{"formula": "CoRh", "sg": "P-6m2", "case": "+3% (0001) biaxial strain", "xc": "GGA-PBE", "density of states within about 0.2 eV of the Fermi level [states/eV per atom]": 1.201, "mean Fermi velocity [10⁵ m/s]": 3.299, "spin polarisation near the Fermi level [%]": -5.93, "largest spin moment on one atom [μB]": 1.937}
{"formula": "PtW", "sg": "Pmma", "xc": "PBE+SOC", "computed band gap [eV]": 0.00}